First-principles data

amorphous La50Pb19Hf17Bi14 oxide by r²SCAN+rVV10 (remark: a learned potential made the glass) => κ$_{min}$ (Cahill-Pohl, 300 K) 0.58 W/m-K, high-temperature limit of the Cahill-Pohl minimum thermal conductivity 0.61 W/m-K, longitudinal acoustic (LA) sound velocity v$_{LA}$ 3.60 km/s, shear sound velocity 1.85 km/s
a-Hf$_{16.67}$O$_{66.67}$Si$_{16.67}$, point defect C$_{\mathrm{Si}}$, site-to-site average by hybrid DFT (HSE06) (remark: this method failed its lab check; a learned potential made the glass; only 3 of 6 sites gave a value) => Hubbard correlation energy U_eff of the center with charge -1 -1.23 eV
a-Ga$_{2}$O$_{3}$-GeO$_{2}$-WO$_{3}$-ZnO (molar ratio 17.6:35.3:23.5:23.5) by r²SCAN+rVV10 (remark: a learned potential made the glass) => κ$_{min}$ (Cahill-Pohl, 300 K) 0.76 W/m-K, high-temperature limit of the Cahill-Pohl minimum thermal conductivity 0.82 W/m-K, longitudinal acoustic (LA) sound velocity v$_{LA}$ 4.08 km/s, shear sound velocity 2.22 km/s
a-Al$_{40}$O$_{60}$, point defect N$_{\mathrm{O}}$, site-to-site average by hybrid DFT (HSE06) (remark: this method missed its lab check; a learned potential made the glass; only 1 of 6 sites gave a value) => vertical trap level above the valence band edge for q = +1 → 0 4.94 eV, vertical charge transition level below the CBM, charge +1 to 0 0.58 eV, vertical trap level above the valence band edge for q = 0 → +1 -0.31 eV, vertical charge transition level below the CBM, charge 0 to +1 5.98 eV